r²SCAN predicts that RbCrF6 in No. 148 (bands: r2scan) has a W (frontier d-orbital bandwidth) of 0.21 eV, a t_max (frontier d bands) of 0.030 eV and an on-site energy spread within the frontier d manifold of 0.03 eV.
r²SCAN gives LiNiBr3 in No. 161 (bands: r2scan) a W (frontier d-orbital bandwidth) of 1.39 eV, a t_max (frontier d bands) of 0.214 eV and an on-site energy spread within the frontier d manifold of 0.00 eV.
r²SCAN gives perovskite KNiF3 in Pm-3m (bands: r2scan) a W (frontier d-orbital bandwidth) of 1.94 eV, a t_max (frontier d bands) of 0.320 eV and an on-site energy spread within the frontier d manifold of 0.00 eV.
r²SCAN predicts that NaVF3 in No. 62 (bands: r2scan) has a W (frontier d-orbital bandwidth) of 0.84 eV, a t_max (frontier d bands) of 0.112 eV and an on-site energy spread within the frontier d manifold of 0.06 eV.
r²SCAN gives Pb3Cr2O8 in No. 15 (bands: r2scan) a W (frontier d-orbital bandwidth) of 0.85 eV, a t_max (frontier d bands) of 0.088 eV, a number of dimensions spanned by the strong hopping paths of 3 and an on-site energy spread within the frontier d manifold of 0.12 eV.
r²SCAN predicts that SrFeO4 in No. 88 (bands: r2scan) has a W (frontier d-orbital bandwidth) of 0.78 eV, a t_max (frontier d bands) of 0.089 eV and an on-site energy spread within the frontier d manifold of 0.05 eV.
r²SCAN predicts that KCu(CO3)F in No. 26 (bands: r2scan) has a W (frontier d-orbital bandwidth) of 1.68 eV, a t_max (frontier d bands) of 0.271 eV and an on-site energy spread within the frontier d manifold of 0.00 eV.
r²SCAN gives Cs12Ag6F19 in P1 (bands: r2scan) a W (frontier d-orbital bandwidth) of 0.09 eV, a t_max (frontier d bands) of 0.012 eV and an on-site energy spread within the frontier d manifold of 0.00 eV.
GGA-PBEsol gives KLaTiTcO6 in No. 1 (bands: pbesol) a W (frontier d-orbital bandwidth) of 1.63 eV, a t_max (frontier d bands) of 0.190 eV and an on-site energy spread within the frontier d manifold of 0.01 eV.
GGA-PBEsol predicts that calcite-type VBO3 in R-3c has a W (frontier d-orbital bandwidth) of 1.21 eV, a t_max (frontier d bands) of 0.157 eV and an on-site energy spread within the frontier d manifold of 0.16 eV.
r²SCAN gives Cs2CrI4 in No. 64 (bands: r2scan) a W (frontier d-orbital bandwidth) of 2.83 eV, a t_max (frontier d bands) of 0.306 eV and an on-site energy spread within the frontier d manifold of 1.44 eV.
r²SCAN gives Ruddlesden-Popper Sr3Fe2O6 (bands: r2scan) a W (frontier d-orbital bandwidth) of 5.00 eV, a t_max (frontier d bands) of 0.506 eV and an on-site energy spread within the frontier d manifold of 2.27 eV.
r²SCAN predicts that BaCoO2 in No. 152 (bands: r2scan) has a W (frontier d-orbital bandwidth) of 2.39 eV, a t_max (frontier d bands) of 0.400 eV and an on-site energy spread within the frontier d manifold of 0.99 eV.
r²SCAN predicts that Cs2AgMoCl6 in No. 225 (bands: r2scan) has a W (frontier d-orbital bandwidth) of 0.27 eV, a t_max (frontier d bands) of 0.031 eV and an on-site energy spread within the frontier d manifold of 0.00 eV.
r²SCAN predicts that CuHCl2F in No. 62 (bands: r2scan) has a W (frontier d-orbital bandwidth) of 0.54 eV, a t_max (frontier d bands) of 0.045 eV, a number of dimensions spanned by the strong hopping paths of 2 and an on-site energy spread within the frontier d manifold of 0.00 eV.
GGA-PBEsol predicts that LiTiCl4 in No. 119 has a W (frontier d-orbital bandwidth) of 1.30 eV, a t_max (frontier d bands) of 0.156 eV and an on-site energy spread within the frontier d manifold of 0.07 eV.
GGA-PBEsol gives CsMnCl3 in Pm-3m a W (frontier d-orbital bandwidth) of 2.19 eV, a t_max (frontier d bands) of 0.302 eV and an on-site energy spread within the frontier d manifold of 0.62 eV.
GGA-PBEsol gives NiIBr in No. 62 a W (frontier d-orbital bandwidth) of 1.13 eV, a t_max (frontier d bands) of 0.160 eV, a number of dimensions spanned by the strong hopping paths of 2 and an on-site energy spread within the frontier d manifold of 0.01 eV.
r²SCAN gives CsVCl3 in No. 194 (bands: r2scan) a W (frontier d-orbital bandwidth) of 3.43 eV, a t_max (frontier d bands) of 0.586 eV and an on-site energy spread within the frontier d manifold of 1.68 eV.
r²SCAN gives TiBr3 in No. 63 (bands: r2scan) a W (frontier d-orbital bandwidth) of 1.01 eV, a t_max (frontier d bands) of 0.176 eV, a number of dimensions spanned by the strong hopping paths of 2 and an on-site energy spread within the frontier d manifold of 0.11 eV.
r²SCAN predicts that CsHgCoF6 in No. 119 (bands: r2scan) has a W (frontier d-orbital bandwidth) of 3.13 eV, a t_max (frontier d bands) of 0.158 eV and an on-site energy spread within the frontier d manifold of 2.64 eV.
r²SCAN predicts that V4TeS8Br4 in No. 59 (bands: r2scan) has a W (frontier d-orbital bandwidth) of 1.76 eV, a t_max (frontier d bands) of 0.572 eV, a number of dimensions spanned by the strong hopping paths of 0.00 and an on-site energy spread within the frontier d manifold of 0.18 eV.
r²SCAN predicts that CoF3 in I41/amd (bands: r2scan) has a W (frontier d-orbital bandwidth) of 4.08 eV, a t_max (frontier d bands) of 0.416 eV and an on-site energy spread within the frontier d manifold of 2.61 eV.
GGA-PBEsol gives NiI2 in No. 62 a W (frontier d-orbital bandwidth) of 1.14 eV, a t_max (frontier d bands) of 0.171 eV, a number of dimensions spanned by the strong hopping paths of 2 and an on-site energy spread within the frontier d manifold of 0.01 eV.